We ran ωB97X-D3(BJ) on an intermediate in the gas-phase ligand-exchange reaction AlF3 + TiCl4 → AlClF2 + TiCl3F (singlet, with both the old and the new bonds) and found that its scissile Al–F bond distance is 1.75 Å, its Al–F Mayer BO (bond cleaved in the reaction) is 0.69, its scissile Ti–Cl bond distance is 2.42 Å, its Ti–Cl Mayer BO (bond cleaved in the reaction) is 0.65, its distance between the Al and Cl atoms that become bonded in the reaction is 2.23 Å and its Mayer bond order of the new Al–Cl bond made by the reaction is 0.69. When a free-standing (010) film of 6 cation layers cut from monoclinic (P21/c) Hf0.5Zr0.5O2 (Hf and Zr in alternate planes, with 1 × (O added as a peroxide) on each face per 27 Å² cell) is calculated with r2SCAN+rVV10 (remark: not checked against measurements), the mean cation Bader charge QB in cation layer 1 from the surface, averaged over the upper and lower faces is 2.62 e, the mean cation Bader charge QB in cation layer 2 from the surface, averaged over the upper and lower faces is 2.66 e and the mean cation Bader charge QB in cation layer 3 from the surface, averaged over the upper and lower faces is 2.66 e. When tetragonal P42/nmc HfO2 with Al and P substituting 6.25% and 6.25% of the cations, respectively (stress-free, one quasi-random Hf28Al2P2O64 cell) is calculated with GGA-PBEsol (remark: not checked against measurements; the tetragonal cell is distorted, and is tetragonal only on average), the pseudocubic lattice parameter, shortest axis is 5.014 Å, the bpc (apc ≤ bpc ≤ cpc) is 5.049 Å and the longest pseudocubic lattice parameter is 5.176 Å. We ran r²SCAN on an O atom (bonded to 2 Ga and 1 Zn; 2.79 Å from the defect) at interstitial H (charge -1; as H on metal; nearest metals Ga at 1.6 Å, Ga at 2.2 Å, Ga at 3.2 Å, Ga at 3.3 Å and In at 3.4 Å) in amorphous In-Ga-Zn oxide (In:Ga:Zn = 1:4:1) (remark: such values missed their lab check; a learned potential made the glass; usually not the lowest form at this charge; includes a lasting rearrangement of the glass) and found that its electric quadrupole coupling constant C_Q of the O-17 nucleus is 5.69 MHz and its EFG asymmetry parameter η is 0.41. When an O atom (bonded to 3 In and 1 Ga; to 4 In and 1 Ga without the defect; 3.08 Å from the defect) at an O vacancy (charge 0; the missing O was bonded to 4 In; nearest metals In at 1.7 Å, In at 2.1 Å, In at 2.5 Å, In at 2.6 Å and Ga at 3.8 Å) in amorphous indium-gallium oxide (1:1 In:Ga) is calculated with LAK on r2SCAN geometries (remark: such values missed their lab check; a learned potential made the glass; includes a lasting rearrangement of the glass; the sign means little, as η is near 1), the electric quadrupole coupling constant C_Q of the O-17 nucleus is -1.39 MHz. When ZrO2:La (Pca2₁, 6.25% cation-site substitution, 1.56% of O sites vacant for charge balance) ((001) film at -2% biaxial strain, one quasi-random Zr30La2O63 cell, single domain, axis 1 the long one and 3 along the polarization as counted from fluorite) is calculated with GGA-PBEsol (remark: not checked against measurements; functionals disagree widely), the e33 is -1.05 C m⁻². We ran PBE0-D3(BJ)//ωB97X-D3(BJ) on the gas-phase reaction MoOCl4 + Si(OH)(CH3)(OSiH3)2 → MoO(OSi(CH3)(OSiH3)2)Cl3 + HCl (second reactant: a molecular model of a silanol beside a methyl; surface modeled: a low-k organosilicate) (remark: not checked against measurements; the new group bends back onto the metal, which a surface may not allow) and found that its molar reaction enthalpy ΔrH at T = 298 K is -36.1 kJ mol⁻¹. When a Zn atom (bonded to 4 O; 3.90 Å from the defect) at interstitial H (charge -1; as a hydroxyl; nearest metals Zn at 2.5 Å, Ga at 2.6 Å, Zn at 2.6 Å, Zn at 2.6 Å and Zn at 2.6 Å) in amorphous gallium-zinc oxide (1:1 Ga:Zn) is calculated with LAK on r2SCAN geometries (remark: such values missed their lab check; a learned potential made the glass; it may ionize in a larger cell; metals trap two of the electrons, and in HSE06 such forms are almost never as stable as charge +1; includes a lasting rearrangement of the glass), the ⁶⁷Zn quadrupole coupling constant (C_Q) is -29.7 MHz. We ran GGA-PBEsol on H at the Rh(111)/bcc Ta(110) coincidence interface (one solute atom per 0.75 nm², matched at 6:5 surface cells, rotated by 19.5°, Ta strained by -0.4% and -2.4%) (remark: the same calculation in r2SCAN missed its lab check; an idealized interface, with no sites tried inside the Ta; the conductor would break within itself first) and found that its change in ideal work of separation per segregant atom, Rice-Wang thermodynamic model, segregant on the Rh fracture surface (negative if embrittling) is -0.68 eV. When LuZn12 (I4/mmm) (r2SCAN structure) is calculated with r2SCAN + Boltzmann transport with a constant mean free path (remark: this method missed its lab check; the mean Hall coefficient's sign depends on the scattering that is assumed; the bands' parts of the mean Hall coefficient nearly cancel, so unequal scattering could change even its sign), the ordinary RH (B ∥ a, B → 0, 295 K) is -0.671 ×10⁻¹⁰ m³/C, the low-field ordinary Hall coefficient RH at 295 K for B ∥ c is 4.34 ×10⁻¹⁰ m³/C and the low-field ordinary Hall constant at 295 K, averaged over field directions (positive if hole-like) is 1.00 ×10⁻¹⁰ m³/C. We ran r2SCAN on r2SCAN+rVV10 geometries on reacted N,N'-dimethyl-2,4-pentanediimine (enamine) (turned into C7H15N2 (with H from the slab, with no bond to the surface)) on α-cristobalite SiO2(101) with 4.9 single silanols per nm² (coverage 0.61 per nm²) (remark: other products may be lower) and found that its ΔE_vac (adsorbate-covered minus adsorbate-free surface) is -0.93 eV. We ran r2SCAN+rVV10 on dicobalt hexacarbonyl tert-butylacetylene adsorbed on TiN(111), with a full layer of O in the places of the next N, and H on one O in three (coverage 0.62 per nm², intact) (remark: an idealized termination) and found that its O-H(surf)···O hydrogen bond length (shortest, H···O) is 2.07 Å, its largest Δr(Co–Co) upon adsorption is 0.029 Å and its largest change in d(Co–C) from the free to the adsorbed molecule is 0.015 Å. We ran r2SCAN molecular dynamics on the silicon recoil atom in Si (Fd-3m) (bonded to 4 Si, 144-atom cell at 0 K, kicked along [1 0.47 0.85], 16° from pointing at a bonded neighbour, on a line that passes 0.7 Å from the Si atom 2.3 Å ahead, one trajectory after a recoil of 14.3 eV) and found that its potential energy increase ΔU with respect to the ideal lattice after 37.02 fs is 7.31 eV, its potential energy increase ΔU with respect to the ideal lattice after 54.63 fs is 10.52 eV and its potential energy increase ΔU with respect to the ideal lattice after 86.34 fs is 12.18 eV. We ran HISS on interstitial O in a non-crystalline In-Ga-Zn mixed oxide (In:Ga:Zn = 1:3:2 by moles of metal) (at a site where it rests at charge 0 as a peroxide ion, with O bonded to Ga at 1.89 Å, In at 2.13 Å, and O bonded to Ga at 1.93 Å, In at 2.55 Å) (remark: a learned potential made the glass; not checked against measurements, and a related check on crystals missed; a single hole may be bound too weakly; one site in one model) and found that its acceptor level (0/−) below Ec is 0.98 eV, its double acceptor level (−/2−) below Ec is 2.29 eV, its acceptor level (0/−) above Ev is 2.70 eV and its double acceptor level (−/2−) above Ev is 1.39 eV. When an O atom (bonded to 2 In and 1 Ga; 2.90 Å from the defect) at interstitial H (charge +1; as a hydroxyl; nearest metals In at 2.6 Å, In at 2.6 Å, In at 2.7 Å, In at 2.8 Å and Zn at 3.5 Å) in amorphous phase of In-Ga-Zn-O with 5:1:6 cation stoichiometry is calculated with r²SCAN (remark: such values missed their lab check; a learned potential made the glass; includes a lasting rearrangement of the glass), the electric quadrupole coupling constant C_Q of the O-17 nucleus is 5.66 MHz and the EFG asymmetry parameter η is 0.14. When NH at an selenium site in freestanding monolayer 2H-WSe2 is calculated with r2SCAN+rVV10 (remark: not checked against measurements), the formation energy when neutral (from N2 gas, H2 gas and solid Se) is -0.33 eV. We ran transition-state theory with Eckart tunneling on PBE0-D3(BJ)//ωB97X-D3(BJ) on the gas-phase proton-transfer reaction SiCl(CH3)3 + HCOOH → SiCl(CH3)2(OCHO) + CH4 (remark: the same calculation in ωB97M-V missed its lab check on rates) and found that its log10(k∞/cm³ molecule⁻¹ s⁻¹) at 100 °C is -35.2, its log10(k∞/cm³ molecule⁻¹ s⁻¹) at 200 °C is -31.0, its log10(k∞/cm³ molecule⁻¹ s⁻¹) at 300 °C is -28.2 and its log10(k∞/cm³ molecule⁻¹ s⁻¹) at 400 °C is -26.3. We ran r²SCAN on Ga-doped Si3Ge (P-4m2, 1.04% of Si sites substituted, 3.8×10²⁰ cm⁻³) (ordered alloy, periodic array of neutral dopants, site beside 2 Si and 2 Ge, at the undoped r2SCAN lattice, site symmetry mm2) (remark: not checked against measurements; another form is close in energy, and other methods may prefer it) and found that its c-axis lattice strain upon cell relaxation is 0.061 %, its basal-plane strain upon cell relaxation is 0.022 %, its dopant-induced linear strain normalized to dopant density is 0.93 Å³ and its calculated lattice-strain component of ΔEg upon doping is 0.000 eV. When one HCl molecule in amorphous SiOC (9 at.% C, no H, modeled as Si42C10O64) (at one cell's lowest site, centred 3.31 Å from the nearest atom of the undisturbed glass, closest contact H to O 2.15 Å) is calculated with r2SCAN on r2SCAN+rVV10 geometries (remark: not checked against measurements; the glass is a bond-switching model; for the intact gas, which may also react with the glass), the binding energy of the dissolved species in the host (free gas as zero, negative if bound) is -0.23 eV. When the point defect Te_O in baddeleyite (ZrO2) (in its lowest form at each charge) is calculated with DD-r2SCAN (remark: the supercell may bias an open shell's anisotropy; not checked against measurements), the gradient of formation energy against tensile biaxial strain, (001) plane, charge -1, p-type limit (EF at VBM) is -480 meV/% and the slope of defect formation energy vs. tensile strain, uniaxial stress along [100], charge -1, Fermi level at the valence band edge is -112 meV/%. When an F atom (in F5Mo; bonded to Mo; one of 4 alike) of reacted MoF6 (split into F5MoO (with O from the slab, with no bond to the surface) and F (on Al)) on amorphous Al2O3 surface at a coverage of 7.2 OH per nm² (coverage 0.90 per nm²) is calculated with PBEsol ΔSCF on r2SCAN+rVV10 geometries (remark: not checked against measurements; one small patch, and a learned potential made the glass; the surface is metastable, as it has a lower form; includes a rearrangement of the slab; other products may be lower), the chemical shift ΔEb of the fluorine 1s binding energy relative to fluorine bonded to molybdenum in MoF6 vapour is -2.65 eV. We ran TASK on r2SCAN geometries on SiGe (F-43m) at a substitutional B doping level of 2.2×10²⁰ cm⁻³ (Si-site dopant fraction x = 0.926%) (ordered alloy, periodic array of neutral dopants, at the undoped r2SCAN lattice, no spin-orbit coupling) (remark: the same calculation in HSE06 missed its lab check) and found that its m*h,opt is 0.264 m0 and its Drude plasma frequency is 1.06 eV. We ran PBEsol ΔSCF on r2SCAN+rVV10 geometries on an O atom (in OS; bonded to S, and to Si of the surface) of reacted SOCl2 (split into OS (on Ni and Si) and 2 × Cl (on Si)) on bare NiSi(010), in the setting Pnma, whose b is the shortest axis (coverage 0.89 per nm²) (remark: not checked against measurements; the thin slab distorts; the surface is metastable, as it has a lower form; other products may be lower) and found that its O 1s BE shift (after adding the work function of the surface without adsorbates, reference: O attached to S in SOCl2 vapor) is -3.41 eV. We ran r2SCAN molecular dynamics on one impact of a neutral 50 eV Ar atom on uncovered W(110) substrate (incident along the normal, aimed at a point 0.1 Å from the highest W atom, on a line that passes 0.10 Å from W at the top and 1.48 Å from W 2.1 Å below the top, slab at 0 K) (remark: one trajectory, not a mean) and found that its maximum depth d_max of Ar below the topmost host atom (negative above it) is -1.26 Å, its closest-approach distance r_min of the projectile to any tungsten atom is 1.33 Å and its peak recoil kinetic energy of any single W atom in the slab is 24.71 eV.